Simulation summary

ordered GaSe0.25S0.75 (No. 156), I atom occupying a Se lattice site (I_Se), -2.4% biaxial strain in the (0001) plane, 1/4 doping | PBE+D3(BJ) (remark: doubtful) | substitution energy 1.43 eV
layered hexagonal AlN (P63/mmc), In substituting for Al, 1 in 16 | PBEsol | substitution energy 4.27 eV
ordered W0.5Mo0.5Se0.5Te1.5 (No. 164), Bi atom occupying a Te lattice site (Bi_Te) (site 2 of 3), 1 in every 18 substituted | SevenNet-l3i5 (machine-learned potential) (remark: doubtful: it includes the strain energy of another functional's geometry) | substitution energy 1.09 eV
Ga1 Mg1 N4 Sc1 Sn1 (No. 6), Si atom occupying a N lattice site (Si_N) (next to 1 Ga, 2 Mg and 1 Sn), +3.6% biaxial strain in the (100) plane (indexed on the ordered cell), 1 in 16 | r2SCAN (remark: doubtful: it includes the strain energy of another functional's geometry) | substitution energy 4.34 eV
strontium aluminum tantalate (No. 12), Pb atom occupying an Al lattice site (Pb_Al), 1 in every 4 substituted | PET-OMat-S (machine-learned potential) | substitution energy 8.29 eV
ordered GaSe0.75S0.25 (No. 156), Si atom occupying a Ga lattice site (Si_Ga) (site 3 of 4), 1 in every 16 substituted | LDA (remark: doubtful: it includes the strain energy of another functional's geometry) | substitution energy 1.60 eV
C1 Si5 (No. 119), N atom occupying a C lattice site (N_C), 1 in every 5 substituted | PBEsol | substitution energy -0.64 eV
ordered Si0.5Sn0.5 (No. 8), B atom occupying a Si lattice site (B_Si) (site 5 of 5), 1 in every 15 substituted | PBE (remark: doubtful) | substitution energy 0.99 eV
wurtzite InN (P63mc), Cd substituting for In, 1 in 18 | PBEsol | substitution energy 2.23 eV
ordered Hf1.5Ti0.5CN (No. 99), Cl atom occupying a N lattice site (Cl_N) (next to 2 Hf and 4 Ti), 1 in every 8 substituted | r2SCAN | substitution energy 2.58 eV
AgSn2 (Fm-3m), Al substituting for Sn, 1 in 16 | MACE-MPA-0 (machine-learned potential) | substitution energy 0.22 eV
2H-molybdenum(IV) selenide, Sb atom occupying a Mo lattice site (Sb_Mo), +3% biaxial strain in the (0001) plane, 1/8 doping | LDA (remark: doubtful: it includes the strain energy of another functional's geometry) | substitution energy 4.10 eV
C3 Hf2 N1 Ti2 (No. 166), Mn atom occupying a Ti lattice site (Mn_Ti), 1 in every 8 substituted | SevenNet-0 (machine-learned potential) | substitution energy 3.02 eV
Si3GeO8 (R-3), Sb substituting for Si, 1 in 6 | PBEsol (remark: doubtful) | substitution energy 5.49 eV
Al1 Ga1 O3 (No. 161), Si atom occupying a Ga lattice site (Si_Ga), 1 in every 8 substituted | PBEsol | substitution energy 0.61 eV
Al2PAs (P-4m2), S substituting for As, 1 in 8 | PBE+D3(BJ) (remark: doubtful: it includes the strain energy of another functional's geometry) | substitution energy -0.23 eV
In2GaAsSb2 (P3m1), Si substituting for Sb (next to 1 Ga and 3 In), 1 in 12 | PBEsol (remark: doubtful) | substitution energy 0.67 eV
Ge1 Te1 Th1 (No. 139), Cl atom occupying a Te lattice site (Cl_Te), 1 in every 10 substituted | PBEsol | substitution energy -0.71 eV
Co1 Mn1 Ti2 (No. 225), vanadium atom occupying a Ti lattice site, 1 in every 16 substituted | MACE-MPA-0 (machine-learned potential) | substitution energy 0.42 eV
S1 Sb2 Se1 Te1 (No. 160), Br atom occupying a S lattice site (Br_S), -1.5% biaxial strain in the (0001) plane, 1/7 doping | r2SCAN+D3(BJ) (remark: doubtful: it includes the strain energy of another functional's geometry) | substitution energy 0.64 eV
ordered Mo0.5W0.5N (No. 156), S atom occupying a N lattice site (S_N) (site 2 of 4), 1 in every 16 substituted | PBE | substitution energy 1.99 eV
YAl3N4 (C2/m), Ga substituting for Al (6-fold site), 1 in 12 | PET-OMat-S (machine-learned potential) | substitution energy 2.18 eV
InGaP2 (Pmn21), Si substituting for Ga, under -2.25% of biaxial strain in the (001) plane, 1 in 8 | PBE+D3(BJ) (remark: doubtful: it includes the strain energy of another functional's geometry) | substitution energy 1.43 eV
PdAu (P4/nmm), Ga substituting for Pd, 1 in 16 | PBE (remark: doubtful) | substitution energy -1.66 eV
B20 rhodium monosilicide (No. 198), Sb atom occupying a Si lattice site (Sb_Si), 1 in every 16 substituted | PBEsol (remark: doubtful: it includes the strain energy of another functional's geometry) | substitution energy 2.21 eV
potassium iodide (No. 71), Te atom occupying an I lattice site (Te_I), -2.25% biaxial strain in the (110) plane, 1/16 doping | LDA (remark: doubtful: it includes the strain energy of another functional's geometry) | substitution energy 3.16 eV
Ge3Si3N8 (R3), Al substituting for Ge, 1 in 6 | PBE+D3 (remark: doubtful: it includes the strain energy of another functional's geometry) | substitution energy -1.59 eV
Al1 In1 O3 (No. 155), Sc atom occupying an In lattice site (Sc_In), 1 in every 8 substituted | PBE | substitution energy -4.95 eV
CaGeSi (Cm), Ga substituting for Si, 1 in 12 | PET-MAD-S 1.6 (machine-learned potential) | substitution energy 0.02 eV
In1 N4 Y3 (No. 139), Pb atom occupying an In lattice site (Pb_In), 1 in every 4 substituted | r2SCAN+SOC (remark: doubtful: it includes the strain energy of another functional's geometry) | substitution energy 1.77 eV
WZ aluminium arsenide, Si atom occupying an As lattice site (Si_As), 1 in every 24 substituted | r2SCAN | substitution energy 2.55 eV
In2GaAl2P5 (Cm), Si substituting for P (site 3 of 5), 1 in 15 | MACE-MPA-0 (machine-learned potential) | substitution energy 1.20 eV